Calculated properties

Task: estimate the r²SCAN+U result for copper monoxide (CuO) in C2/c, no. 15.
Answer: bulk modulus 134 GPa

Task: estimate the r²SCAN result for Al4Ir in C2/m, no. 12.
Answer: bulk modulus 125 GPa

Task: estimate the r²SCAN+rVV10 result for CdGaSbS in Pmn21.
Answer: bulk modulus 57 GPa

Task: estimate the r²SCAN result for Ag2BaSiTe4 in I-42m, no. 121.
Answer: bulk modulus 35 GPa